| Formula | Space group | System | Theory | Remark | Result |
|---|---|---|---|---|---|
| the aqueous equilibrium [Al(C2H5NO2)(OH)(H2O)4]²⁺ + C2H4NO2⁻ ⇌ [Al(C2H4NO2)2(H2O)2]⁺ + 3 H2O | - | ligand, in any protonation state: glycinate | r²SCAN-D4/SMD//B3LYP-D4 with 12 explicit outer waters | the same calculation in ωB97M-V/SMD missed its lab check; the method's mean absolute error on like measurements is 1.9 log units | log₁₀ K_bind (25 °C) 6.5 |
| gas-phase dissociative ionization e⁻ + CH2OMe → OCH3 + CH2⁺ + 2 e⁻ | - | parent molecule: methoxymethyl radical | CCSD(T)//ωB97X-D3(BJ) | not checked against measurements | thermochemical threshold Eth(0 K) 14.48 eV |
| 1T-HfS2 | P-3m1 | interstitial Cu, in the growth that favours it most, with chemical potentials relative to the elements of 0 eV for Cu | r²SCAN+rVV10 with HSE06 band edges | a lower state may be missing; not checked against measurements | charge-state +1 formation energy (EF at the VB maximum) -1.18 eV; formation energy for EF in the middle of the band gap -0.26 eV |
| rutile (110) TiO2/GeO2 SL | - | 2 and 1 cation planes in turn, stress-free, space group Cmmm, the ideal rutile cell's axes a ≤ b, single domain at 0 K and fixed strain | DFT-LDA | the same calculation in r2SCAN+rVV10 missed its lab check; undoped rutile TiO2 comes out much too soft | mean static relative permittivity 91.6; out-of-plane εs 37.1; static dielectric constant along a 53.3; static relative permittivity along the b axis 53.3; zero-frequency relative permittivity for E ∥ c 168 |
| splitting of the Si-H bond of the SiGe model compound Si(GeH3)F2-H by the F⁻ anion in water | - | microsolvated by 3 extra waters, 1 mol/L etchant, associative route | r²SCAN-D4/SMD//B3LYP-D4 | this method missed its lab check | ΔG of the reactant complex vs. separated reactants (25 °C) 41.0 kJ mol⁻¹; relative free energy ΔG of the adduct IM1 at 25 °C (separated reactants taken as zero) -12.4 kJ mol⁻¹; Gibbs energy of the second transition state relative to the separated reactants (Si-O forms and Si-F breaks, 25 °C) 46.3 kJ/mol; ΔG(IM2) relative to isolated reactants (adduct, T = 25 °C) 18.2 kJ mol⁻¹; Gibbs free energy of TS3 (Si-F bond formation) relative to the separated reactants at 25 °C 54.3 kJ mol⁻¹; Gibbs free energy of the third intermediate (adduct) relative to the separated reactants at 25 °C 12.9 kJ mol⁻¹ |
| H in-diffusion saddle point for the Si termination of NiSi2(111) | - | H coverage 2.0 atoms/nm², between the most stable subsurface sites at depths of up to 2.58 Å and 2.58–5.16 Å | rev-vdW-DF2 | - | height of the hydrogen atom over the uppermost atoms of the pristine surface -4.73 Å; H–Si NN distance 1.73 Å; H–Ni NN distance 1.97 Å; Bader charge on H -0.44 e |
| Si(100)-(2×1), with one H on each dimer atom | - | bis(cyclopentadienyl)dimethylhafnium adsorbed, 1.18 nm² cell | ωB97M-V//r²SCAN+rVV10 | not checked against measurements | adsorption energy of the intact molecule, negative when bound -0.68 eV |
| rhombohedral GeTe | - | Ar interstitial | HSE06 hybrid DFT | the carriers may be the host's own; a charge may not be stable; a lower state may be missing; the guest may have taken a host atom's site; spin-orbit coupling matters here, and is left out; this method missed its lab check | trap level Et − Ev (0/-2) 0.49 eV; trap depth Ec − Et (0/-2) 0.24 eV |